With GW (G0W0 from PBE), we obtain for cubic ordered In0.25Al0.75As (P-43m) a computed minimum direct energy gap of 2.080 eV.